Computed values

1. MnO2 (I4/m), temperature: 700, grain: 20: r2SCAN+U r2SCAN+U BTE 4ph share of heat-carrying phonon scattering at T = 700 K 6.5 %, Λ_50 (r2SCAN+U phonon BTE, 700 K) 42.0 nm